{"formula": "antifluorite sodium sulphide", "case": "neutral interstitial sulfur (S_i), in the sodium-rich limit, using a cell of 48 atoms", "xc": "PBE", "defect formation energy [eV]": 4.1}
{"formula": "HfTiN2Cl2", "sg": "No. 11", "case": "sheet, 2 layers thick", "xc": "PET-MAD-S 1.6+D3(BJ) (machine-learned potential)", "energy of cleavage [J m-2]": 0.3}
{"formula": "SiGe", "sg": "Amm2", "case": "B substituting for Si (next to 4 Ge), under -1.2% of biaxial strain in the (100) plane ({110} on the underlying cubic axes), 1 in 16", "xc": "PET-OMat-S (machine-learned potential)", "energy of substitution [eV]": 0.6}
{"formula": "(0 1 0)-oriented MgZn2O3 surface", "sg": "No. 44", "case": "14.7 Å thick", "xc": "PBE", "ionization potential (IP) [eV]": 6.1}